Computed values

DFT-HSE06 run on ordered InP0.2As0.4Sb0.4 (100) surface (Imm2), thickness t = 6.6 Å finished: VBM depth below vacuum = 5.20 eV
vdW-DF2 run on LaAuO (R-3m), (11-20) surface, 6.1 Å film finished: VBM depth below vacuum = 3.72 eV